Computed values

r2SCAN+rVV10 predicts that MnCl6F2 (space group C2/m) has a magnetic moment per atom of 0.4 Bohr magnetons per atom.

r2SCAN predicts that CaSr3Ba3 (space group C2/m) has a magnetic moment per atom of 0.0 Bohr magnetons per atom.

r2SCAN+U+rVV10 predicts that CrScCsCl6 (space group C2) has a magnetic moment per atom of 0.4 Bohr magnetons per atom.

r2SCAN+U gives NiCrO5P (space group C2/c) a magnetic moment per atom of 0.1 Bohr magnetons per atom.

r2SCAN predicts that Zr3Gd4O12 (space group P1) has a magnetic moment per atom of 0.0 Bohr magnetons per atom.

r2SCAN predicts that AlLa2Ge (space group P21/m) has a magnetic moment per atom of 0.0 Bohr magnetons per atom.

r2SCAN predicts that Am2Gd3O10 (space group C2/m) has a magnetic moment per atom of 1.9 Bohr magnetons per atom.

r2SCAN+rVV10 predicts that Rb2ScPuSe4 (space group P2/m) has a magnetic moment per atom of 0.6 Bohr magnetons per atom.

r2SCAN predicts that PtPd3Fe2 (space group Cmmm) has a magnetic moment per atom of 1.3 Bohr magnetons per atom.

r2SCAN+rVV10 gives OsGd4Cl4 (space group C2/c) a magnetic moment per atom of 0.0 Bohr magnetons per atom.

r2SCAN predicts that Zn3Mn2Cr4N3 (space group C2/c) has a magnetic moment per atom of 0.0 Bohr magnetons per atom.

r2SCAN predicts that Y3FeB7 (space group Cmcm) has a magnetic moment per atom of 0.1 Bohr magnetons per atom.